Simulation summary

We ran PBEsol ΔSCF on r2SCAN+rVV10 geometries on a surface Ti atom (bonded to 10 Si; 2.1 Å below the surface's top heavy atom; one of 4 alike) of clean (001) face of TiSi2 in the C54 structure (remark: its lab check passed, but had no case like this; the thin slab distorts; the surface is metastable, as it has a lower form) and found that its core-level Ti 2p3/2 binding-energy shift (relative to the substrate's own line) is 0.31 eV.

We ran HSE06 ΔSCF on r2SCAN+rVV10 geometries on a Ti atom (bonded to 4 Cl, and to 3 O of the surface) of intact adsorbed TiCl4 on bare, unpassivated (0001) surface of the α polymorph of Al2O3 (coverage = 0.73/nm2) (remark: not checked against measurements; partly dissociated, with a bond stretched by over 18%; less sure, as electrons probably drifted into a level that the hole pulls down; less sure for a transition metal in a compound) and found that its core-level Ti 2p3/2 binding-energy shift (relative to Ti bonded to 4 Cl in gaseous TiCl4) is -1.23 eV.

When a surface Ti atom (bonded to 5 N, and to C of the adsorbate; 0.1 Å below the adsorbate-free surface's top heavy atom) beside intact adsorbed GaEt3 on pristine TiN(100) (coverage = 0.86/nm2) is calculated with RPBE ΔSCF on r2SCAN+rVV10 geometries (remark: its lab check passed, but had no case like this), the core-level Ti 2p3/2 binding-energy shift (relative to the substrate's own line) is 0.05 eV.

We ran r2SCAN ΔSCF on r2SCAN+rVV10 geometries on a surface Ti atom (bonded to 6 O; 2.3 Å below the surface's top heavy atom) of chlorinated rutile TiO2(110), with 2.6 terminal Cl and 2.6 bridging Cl per nm² (remark: its lab check passed, but had no case like this; the substrate's Ti line converged slowly; less sure for a transition metal in a compound) and found that its core-level Ti 2p3/2 binding-energy shift (relative to the substrate's own line) is -0.45 eV, its initial-state part of the Ti 2p3/2 shift (relative to the substrate's own line) is -0.71 eV and its final-state (screening) part of the Ti 2p3/2 shift (relative to the substrate's own line) is 0.26 eV.

We ran r2SCAN ΔSCF on r2SCAN+rVV10 geometries on a Ti atom (in C3H11HfO6Ti; bonded to 4 O) of the adsorbed product of the step Hf-O-H* + Ti(OMe)4 → Hf-O-Ti(OMe)3* + MeOH (earlier: HfCl4 binds at O-H and loses Cl as HCl, then H2O replaces the grafted group's Cl with OH, releasing HCl (three times)) on OH-terminated α-cristobalite SiO2(101) bearing 4.9 single Si–OH groups per square nanometer (coverage = 0.61/nm2) (remark: not checked against measurements; the product may have lower forms; less sure for a transition metal in a compound) and found that its core-level Ti 2p3/2 binding-energy shift (relative to Ti bonded to 4 O in gaseous Ti(OMe)4) is 0.72 eV, its initial-state part of the Ti 2p3/2 shift (relative to Ti bonded to 4 O in gaseous Ti(OMe)4) is 1.32 eV and its final-state (screening) part of the Ti 2p3/2 shift (relative to Ti bonded to 4 O in gaseous Ti(OMe)4) is -0.60 eV.

When a Ti atom (bonded to 4 N) of gaseous tetrakis(ethylmethylamido)titanium (Ti(NEtMe)4) (isolated molecule) is calculated with HSE06 ΔSCF on r2SCAN+rVV10 geometries (remark: less sure for a transition metal in a compound), the core-level Ti 2p3/2 binding-energy shift (relative to Ti bonded to 4 Cl in gaseous TiCl4) is -4.50 eV.

When a Ti atom (in C6H18N3Ti; bonded to 3 N, and to Si of the surface) of the adsorbed product of the step Si-H* + Ti(NMe2)4 → Si-Ti(NMe2)3* + HNMe2 on (2×1)-reconstructed Si(100) surface with each dimer atom capped by one H (coverage = 0.85/nm2) is calculated with PBEsol ΔSCF on r2SCAN+rVV10 geometries (remark: not checked against measurements; the product may have lower forms; less sure for a transition metal in a compound), the core-level Ti 2p3/2 binding-energy shift (relative to Ti bonded to 4 N in gaseous Ti(NMe2)4) is -0.27 eV.

We ran RPBE ΔSCF on r2SCAN+rVV10 geometries on a Ti atom (bonded to 4 O, and to Ni of the surface) of intact adsorbed Ti(OMe)4 on bare NiAl(110) (coverage 1.08 per nm²) (remark: not checked against measurements; less sure for a transition metal in a compound) and found that its core-level Ti 2p3/2 binding-energy shift (relative to Ti bonded to 4 O in gaseous Ti(OMe)4, after adding the adsorbate-free surface's work function) is -2.32 eV.

When a Ti atom (bonded to 4 Cl, and to O of the surface) of intact adsorbed TiCl4 on hydroxylated monoclinic HfO2 (-111) facet with 2.3 terminal OH and 2.3 μ-OH groups per nm² (coverage = 0.76/nm2) is calculated with PBEsol ΔSCF on r2SCAN+rVV10 geometries (remark: not checked against measurements; a bond of the surface opens; less sure, as electrons probably drifted into a level that the hole pulls down; less sure for a transition metal in a compound), the core-level Ti 2p3/2 binding-energy shift (relative to Ti bonded to 4 Cl in gaseous TiCl4) is -1.94 eV.

We ran RPBE ΔSCF on r2SCAN+rVV10 geometries on a Ti atom (bonded to 4 F, and to Ir of the surface) of intact adsorbed TiF4 on clean Ir(111) (coverage = 0.98/nm2) (remark: not checked against measurements; less sure for a transition metal in a compound) and found that its core-level Ti 2p3/2 binding-energy shift (relative to Ti bonded to 4 F in gaseous TiF4, after adding the adsorbate-free surface's work function) is -5.59 eV.

We ran PBEsol ΔSCF on r2SCAN+rVV10 geometries on a Ti atom (bonded to 4 Br, and to 4 Ru of the surface) of intact adsorbed TiBr4 on clean Ru(0001) (coverage = 0.99/nm2) (remark: not checked against measurements; partly dissociated, with a bond stretched by over 18%; less sure for a transition metal in a compound) and found that its core-level Ti 2p3/2 binding-energy shift (relative to Ti bonded to 4 Br in gaseous TiBr4, after adding the adsorbate-free surface's work function) is -4.19 eV.